| Compound | Symmetry | Case | Method | Result |
|---|---|---|---|---|
| Al$_{3}$Ga$_{3}$As$_{2}$Sb$_{4}$ | C222 | - | RPBE | harmonic average of the effective mass of holes over crystal directions 0.140 m0 |
| Ag3Pt | Pm-3m | (111) surface, 9.3 Å film | r2SCAN | workfunction 4.76 eV |